According to rev-vdW-DF2, Ge2InSbTe5 (space group P3m1) (+1% axial strain along [11-20] at fixed cross-section) has a near-Fermi-level density of states (DOS, window half-width ≈ 0.2 eV) of 0.332 states/eV per atom, an elastic strain energy of 0.497 meV/atom and a σ_uniaxial (tensile > 0) of 0.600 GPa.
According to DFT (PBE), WVAs2Cl2 (space group P-6m2) has a near-Fermi-level density of states (DOS, window half-width ≈ 0.2 eV) of 0.606 states/eV per atom.
According to r2SCAN meta-GGA, TiMnB (space group Fmmm) has a near-Fermi-level density of states (DOS, window half-width ≈ 0.2 eV) of 0.685 states/eV per atom.
At the MS2 level, MoNbCN (space group R3m) (12 GPa) shows a near-Fermi-level density of states (DOS, window half-width ≈ 0.2 eV) of 0.374 states/eV per atom and a Fermi velocity averaged over the Fermi surface of 5.412 10⁵ m/s.